crystal	space group	method	remark	formation enthalpy [eV atom⁻¹]
monoclinic MnPTe₃	C2/m	DFT-LDA	doubtful: it includes the strain energy of another functional's geometry	0.07
hexagonal MoCo₂	P6₃/mmc	PET-OMat-S (machine-learned potential)	-	0.02
TaReSe4	P-6m2	PBE+D3(BJ)	-	-0.47
α-Ga₄GeO₈	-	LAK	doubtful: it includes the strain energy of another functional's geometry	-2.13